Q: What does PBE0-D3(BJ)//ωB97X-D3(BJ) give for the gas-phase ion-pair formation e⁻ + Si(nBu)F2 → Si(nBu)F⁺ + F⁻ + e⁻ (remark: not checked against measurements)?
A: The Eth (thermochemical, 0 K) is 9.74 eV.

Q: What does ωB97M-V//ωB97X-D3(BJ) give for the gas-phase dissociative electron attachment e⁻ + AlMe(nPr) → Al(nPr) + CH3⁻ (remark: not checked against measurements)?
A: The Eth (thermochemical, 0 K) is 1.76 eV.